According to rVV10, Ca2SnGeF8 in P4mm, #99 (with the lattice vectors of Sr2SnGeF8) has a hole effective mass (harmonic mean over directions) of 4.823 m_0.